r2SCAN meta-GGA gives Sc6MnSb2 (space group P-62m) a color coordinate L* of 71, a redness (a*) of 2, a CIE 1976 b* coordinate of 8 and a C* (CIELAB color) of 9.

r2SCAN meta-GGA predicts that Ca2Au (space group C2/m) has a color coordinate L* of 87, a redness (a*) of -2, a CIE 1976 b* coordinate of 10 and a C* (CIELAB color) of 10.

r2SCAN meta-GGA gives ZrTi2H4 (space group Fd-3m) a color coordinate L* of 82, a redness (a*) of 3, a CIE 1976 b* coordinate of 15 and a C* (CIELAB color) of 15.

r2SCAN meta-GGA predicts that TiVFeRu (space group P4mm) has a color coordinate L* of 80, a redness (a*) of 0.00, a CIE 1976 b* coordinate of -1 and a C* (CIELAB color) of 1.

r2SCAN+rVV10 gives La2Y2O (space group P4/mmm) a color coordinate L* of 83, a redness (a*) of -2, a CIE 1976 b* coordinate of 4 and a C* (CIELAB color) of 4.

r2SCAN meta-GGA gives Ba2RhIrZn6 (space group R-3m) a color coordinate L* of 70, a redness (a*) of -10, a CIE 1976 b* coordinate of 5 and a C* (CIELAB color) of 11.

r2SCAN meta-GGA predicts that Pd8Sn (space group I4/mmm) has a color coordinate L* of 84, a redness (a*) of 0.00, a CIE 1976 b* coordinate of 4 and a C* (CIELAB color) of 4.

r2SCAN+rVV10 predicts that AgIn2Se4 (space group P-42m) has a color coordinate L* of 48, a redness (a*) of -1, a CIE 1976 b* coordinate of -10 and a C* (CIELAB color) of 10.

r2SCAN meta-GGA gives AcPdSi3 (space group I4mm) a color coordinate L* of 78, a redness (a*) of -2, a CIE 1976 b* coordinate of 0.00 and a C* (CIELAB color) of 2.

r2SCAN meta-GGA predicts that Cu6GaAl (space group Pmm2) has a color coordinate L* of 86, a redness (a*) of 3, a CIE 1976 b* coordinate of 32 and a C* (CIELAB color) of 32.

r2SCAN meta-GGA gives Sr2Mg3In4 (space group Cmce) a color coordinate L* of 85, a redness (a*) of 1, a CIE 1976 b* coordinate of 3 and a C* (CIELAB color) of 3.

r2SCAN meta-GGA predicts that Ca3Ag7Zn4 (space group C2/m) has a color coordinate L* of 91, a redness (a*) of 0.00, a CIE 1976 b* coordinate of 3 and a C* (CIELAB color) of 3.